DFT results

r2SCAN meta-GGA run on regular Si-Si bond with added NH near the interface of nitrided SiO2 on Si(001), 1.2 Å into the Si from interface 1 (remark: one site in one model; shallow levels aren't counted; a lower structure may be missing) finished: charge state stable for all Fermi levels in the Si band gap = 0.00 e